Computed values

At the r2SCAN+rVV10 level, K$_{3}$TaBr$_{8}$ in P6$_{3}$mc, no. 186 shows a formation energy of -1.48 eV per atom.

At the DFT-r2SCAN level, Cs$_{3}$Ag$_{2}$CuF$_{9}$ in P$\bar{3}$m1, no. 164 shows a formation energy of -2.17 eV per atom.

According to DFT-r2SCAN, Sc2NiSi2 in C2/m has a formation energy of -0.89 eV per atom.

At the DFT-r2SCAN level, CrV$_{2}$S$_{4}$ in C2/m, no. 12 shows a formation energy of -1.21 eV per atom.

At the DFT-r2SCAN level, VWPt4 in No. 123 shows a formation energy of -0.45 eV per atom.

According to r2SCAN+rVV10, La3IrSb in Pnma has a formation energy of -1.03 eV per atom.

At the DFT-r2SCAN level, Sr$_{2}$Pd$_{3}$Ge in R$\bar{3}$m, no. 166 shows a formation energy of -0.69 eV per atom.

At the DFT-r2SCAN level, Zr2NH2 in P-3m1 shows a formation energy of -1.16 eV per atom.